Computed values

amorphous SiO2 with 4.1 OH per nm², reaction CoCp(CO)2 → Co(C5H5)(CO)* + CO (CoCp(CO)2 = dicarbonyl(cyclopentadienyl)cobalt), 1.45 nm² cell, gas at 10 Pa / transition-state theory on rev-vdW-DF2//r2SCAN+rVV10 (remark: this method missed its lab check on sticking probabilities; one patch of a glass that a learned potential made; the slab has a lower form; with estimated vibrations) / log10 of the net rate per site in s⁻¹ at 150 °C, ignoring competing reactions -17.3 / log10 of the net rate per site in s⁻¹ at 250 °C, ignoring competing reactions -14.0 / log10 of the net rate per site in s⁻¹ at 350 °C, ignoring competing reactions -11.8 / log10 of the net rate per site in s⁻¹ at 450 °C, ignoring competing reactions -10.1
aqueous [Fe(NH3)4(H2O)2]³⁺, octahedral, sextet / ωB97M-V/SMD//B3LYP-D4 with 12 explicit outer waters / total IAO charge of the explicit outer hydration shell 0.58 e
Ga-Zn-O in the amorphous phase (Ga:Zn at. ratio 1:2), Zn atom (bonded to 5 O; to 4 O without the defect; 3.21 Å from the defect) at interstitial H (charge -1; as a hydroxyl; nearest metals Ga at 2.3 Å, Ga at 2.5 Å, Ga at 2.6 Å, Zn at 3.1 Å and Zn at 3.1 Å) / r²SCAN (remark: such values missed their lab check; a learned potential made the glass; metals trap two of the electrons, and in HSE06 such forms are almost never as stable as charge +1; the sign means little, as η is near 1) / C_Q (e²qQ/h) of ⁶⁷Zn -13.7 MHz / EFG asymmetry parameter η 0.95
aqueous conversion of [Sb(C2H3O2)(OH)2(H2O)] (square pyramidal, singlet, ligand bound by 2 carboxyl O) to [Sb(C2H3O2)(OH)2] (trigonal pyramidal, singlet, ligand bound by 1 carboxyl O), balanced by liquid water; ligand, in any protonation state: acetate / ωB97M-V/SMD//B3LYP-D4 with 12 explicit outer waters and a learned potential's vibrations (remark: not checked against measurements; unsure by about 10 kJ/mol) / change in standard Gibbs free energy at 25 °C 10.0 kJ mol⁻¹
inward transport of atomic hydrogen at the Al3Ta (110) facet terminated by aluminum, H coverage 1.4 atoms/nm², from the most stable surface site to the most stable subsurface site up to 2.15 Å deep / rev-vdW-DF2 (remark: not checked against measurements) / overall barrier height excluding zero-point energy 0.66 eV / ZPE(TS) − ZPE(IS) 0.04 eV / pre-exponential factor at 300 °C 7.3e+12 s⁻¹
pristine Mo(110), Mo(C6H6)2 adsorbed on a full inhibitor layer of bis(dimethylamino)dimethylsilane (bound by SiMe2(NMe2)2 → SiC6H17N2* + ½ H2; 2.0 per nm²), less one molecule per cell,, 1.54 nm² supercell, gas pressure 10 Pa / transition-state theory on r2SCAN+rVV10 (remark: not checked against measurements; a structure isn't fully relaxed; its electronic state is in doubt; the inhibitors move aside, over an unknown barrier; with estimated vibrations) / log10(θ) at adsorption-desorption equilibrium for the intact molecule, 250 °C, reactions ignored 0.0
gas-phase dissociative electron attachment e⁻ + GaH2(OSiMe3) → GaH(OSiMe3) + H⁻ / B2GP-PLYP-D3(BJ)//ωB97X-D3(BJ) (remark: not checked against measurements) / reaction threshold energy from thermochemistry at 0 K 2.75 eV
clean copper (100) surface, ordered monolayer of the phosphonic acid C8H19O3P (R-PO(OH)2 → RPO3* + H2, R = octyl), areal density 4.51 nm⁻², 2-molecule supercell / rev-vdW-DF2 / no. of gauche bonds in tails 0 per cell / ⟨N_bonds⟩ (molecule–surface) 4 per molecule / mean bond length between adsorbate O and surface Cu 1.97 Å
reaction Ti(N(CH3)2)2Cl2* + Si* → Ti(N(CH3)2)2Cl* + SiCl* on Si-terminated C54-TiSi2(111) / harmonic transition-state theory on r2SCAN+rVV10//rev-vdW-DF2 (remark: the same calculation in rev-vdW-DF2 missed its lab check on barriers; the surface itself rearranges; the barrier may be too low, as DFT didn't follow the whole path) / log10 of the site-normalized forward rate constant in s⁻¹ at unit coverages, 200 °C 4.9 / log10 of the site-normalized forward rate constant in s⁻¹ at unit coverages, 300 °C 6.3 / log10 of the site-normalized forward rate constant in s⁻¹ at unit coverages, 400 °C 7.4
polar orthorhombic ZrO2 (space group Pca2₁), coherently strained (011) film, -3% biaxial, single ferroelectric domain, 1-axis long, 3-axis parallel to the fluorite-referenced polarization / r2SCAN+rVV10 (remark: not checked against measurements) / elastic stiffness C11 453 GPa / elastic stiffness C22 434 GPa / elastic stiffness C33 384 GPa / elastic stiffness C23 144 GPa / elastic stiffness C13 145 GPa / elastic stiffness C12 194 GPa
2×1-reconstructed Si(001), otherwise H-terminated, reaction SiH3* → SiH* + H2(g) (elimination from an adsorbed fragment; the group's H leaves with one of its own H atoms) at the two atoms of one dimer (Ge-SiH3 and Ge-H), 2.36 nm² surface cell / ωB97M-V//r2SCAN+rVV10 with a CCSD(T) cluster correction (remark: not checked against measurements; other bonds change too) / ΔE to the non-interacting products (reaction energy) 2.06 eV / reaction energy, final state = products on the surface before desorption 1.99 eV / E_des of the gaseous product 0.08 eV
surface reaction CH3CH2CH2_ads → CH3CHCH2_ads + H_ads on NiSi(111), Ni/Si termination / rev-vdW-DF2 (remark: this method missed its lab check; the barrier may be too low, as DFT didn't follow the whole path) / activation energy from the adsorbed reactant 1.42 eV
(Ca, Ti)-codoped w-GaN with Ca on 16.7% and Ti on 16.7% of cation sites, single-domain (0001) epitaxial film, -2% biaxial strain, alloy modeled by one Ga32Ca8Ti8N48 SQS / PBEsol (remark: not checked against measurements) / elastic stiffness C11 263 GPa / elastic stiffness C12 136 GPa / elastic stiffness C13 114 GPa / elastic stiffness C33 263 GPa / elastic stiffness C44 56 GPa
non-polar orthorhombic (Pbcn) HfO2 with Al on 6.25% of the cation sites and compensating vacancies on 1.56% of the O sites, with the dopants filling adjacent cation planes in turn, normal to the polar phase's c axis, fully relaxed Hf30Al2O63 supercell / LDA (remark: not checked against measurements) / smallest of the three pseudocubic lattice parameters 4.866 Å / middle pseudocubic lattice parameter 5.120 Å / longest pseudocubic lattice constant 5.607 Å
reaction Mo((CH3)3CN)(NH)* → Mo((CH3)3CN)N* + H* on Mo/N-terminated β-Mo2N(001) / harmonic transition-state theory on r2SCAN+rVV10//rev-vdW-DF2 (remark: the same calculation in rev-vdW-DF2 missed its lab check on barriers; the program warned about an electronic state) / log10 of the forward rate constant in s⁻¹ at 200 °C -1.9 / log10 of the forward rate constant in s⁻¹ at 300 °C 0.7 / log10 of the forward rate constant in s⁻¹ at 400 °C 2.5 / log10 of the reverse reaction rate per site in s⁻¹ at unit coverages and 300 °C 3.9
the aqueous cleavage of the Si-N bond of SiF3-NHSiH3 (a cluster model of silicon nitride) by water (helped by NH4⁺), 3 further explicit waters, etchant at 1 mol/L, associative path / ωB97M-V/SMD//B3LYP-D4 (remark: this method missed its lab check; no saddle was found, so a constrained structure stands in for it) / Gibbs free energy of the fourth transition state (Si-N bond cleavage) relative to the separated reactants at 25 °C 4.5 kJ mol⁻¹